First-principles data

[DFT-PBEsol] MgRh3B (C2), Zn substituting for Mg, 1 in 6: ΔE_sub = 0.60 eV
[hybrid DFT (HSE06)] AlAsSZn(11-20) (R3m), 7.8 Å film: calculated minimum direct band gap = 2.975 eV
[MS1] KLi2SbSe4 (I-42m): calculated widest band gap in the vicinity of the Fermi level = 1.839 eV, calculated gap between the highest occupied and lowest unoccupied levels = 1.839 eV
[PET-OMat-S (machine-learned potential)] Cu2S2SiTe2Zn (Fmm2), selenium substituting for sulfur (SeS), 1 in 8: ΔE_sub = 0.17 eV
[EAM (force field)] CuTa5W4(101) (P4/mmm), 12.6 Å film: E_surf = 2.63 J m-2
[hybrid DFT (HSE06)] GaLiPtZr (F-43m), neutral gallium-on-zirconium antisite defect (GaZr), 32-atom cell, from the pure elements (remark: doubtful: it includes the strain energy of another functional's geometry): formation energy E_f = 2.22 eV
[hybrid DFT (HSE06)] As2Cu2Sr(100) (P4/nmm), 10.6 Å film: work function φ = 4.03 eV
[DFT-PBEsol] BaSiSe3 (C2/m): mean atomic volume = 27.7 A^3/atom